{"formula": "SrCd2H6", "sg": "C2/m", "xc": "r2SCAN", "reciprocal of the direction-averaged inverse hole effective mass [m_e]": 0.450}
{"formula": "cubic KTO", "xc": "HSE06+BSE", "real part of the complex refractive index at 589 nm with excitonic effects": 2.375, "experiment": "refractive index = 2.24 (cubic, single crystal, at 623 nm)"}
{"formula": "VRb₂Br₅", "sg": "No. 107", "xc": "PBEsol+SOC", "magnetic moment [Bohr magnetons per atom]": 0.25}
{"formula": "MnP-type palladium monosilicide", "xc": "r2SCAN", "bulk elastic modulus [GPa]": 163}
{"formula": "Cd₂SeTe", "sg": "No. 115", "case": "+1% uniaxial strain along [100]", "xc": "r2SCAN", "atomic volume [A^3/atom]": 32.1}
{"formula": "PbLi₂GeS₃Se", "sg": "No. 36", "case": "Cm order with 39% unlike pairs", "xc": "SCAN+rVV10", "remark": "doubtful: it includes the strain energy of another functional's geometry", "total energy minus that of the Cm configuration in which 50% of pairs are unlike [meV per atom]": 1.201}
{"formula": "TlBiS", "sg": "C2/m", "xc": "MS1", "remark": "doubtful: it includes the strain energy of another functional's geometry", "E_f [eV per atom]": -0.05}
{"formula": "Cu2O", "sg": "Pn-3m", "xc": "PBEsol+D3", "conduction-band effective mass [m_e]": 0.90, "experiment": "electron mass = 0.99 m_e (cuprite, polaron mass, before polaron correction)"}
{"formula": "USi₃ (uranium trisilicide)", "sg": "No. 221", "case": "+1% biaxial strain in the (001) plane", "xc": "PET-OMat-S (machine-learned potential)", "remark": "without LO-TO splitting", "maximum zone-center phonon frequency (no LO-TO splitting) [cm^-1]": 329}
{"formula": "BaHSI", "sg": "P63mc", "xc": "LDA", "conduction-band effective mass [m_e]": 0.70}
{"formula": "Nb₃TeI₇", "sg": "No. 156", "case": "-1.6% uniaxial strain along [11-20]", "xc": "r2SCANh", "calculated smallest valence-to-conduction band gap at the same k-point [eV]": 1.145}
{"formula": "GaAlO₃", "sg": "No. 15", "case": "+1.6% biaxial strain in the (001) plane", "xc": "PBEsol", "conduction-band effective mass [m_e]": 0.32}
{"formula": "ZnHgBe₂SeTe₃", "sg": "No. 25", "xc": "PBEsol", "cell parameter a [Å]": 4.118, "unit-cell edge length b [Å]": 8.178, "unit-cell edge length c [Å]": 5.932, "ρ [g/cc]": 6.197, "mean distance to the closest neighbouring atom [Å]": 2.431}
{"formula": "Pd₅SrGe₂", "sg": "No. 71", "case": "+3.6% biaxial strain in the (001) plane", "xc": "r2SCAN", "maximum first-shell Sr–neighbour separation r_max [Å]": 4.124, "out-of-plane strain normal to (001) [%]": -3.567}
{"formula": "CsCrSb2S7", "sg": "C2", "xc": "r2SCAN", "largest single-site spin moment (m_max) [μB]": 2.872}
{"formula": "Sr₃TeS₆", "sg": "No. 12", "xc": "SCAN0", "remark": "doubtful", "calculated smallest valence-to-conduction band gap at the same k-point [eV]": 1.734}